Calculated properties

compound; symmetry; theory; incompressibility [GPa]
Nb4SiC3 MAX phase; -; r²SCAN; 253
SnB3O6; P21/c; r²SCAN; 21
Sn2Pd3Ge; Pnma; r²SCAN; 118
monoclinic FeAsO4; P21/c; r2SCAN+rVV10; 83
CdSiN2; Pna21; r2SCAN+rVV10; 195
Li2SiTeO6; R3; r2SCAN+rVV10; 108
SnFeV; F-43m; r²SCAN; 94
BiHg4Ni16Fe9; P4/mmm; r²SCAN; 119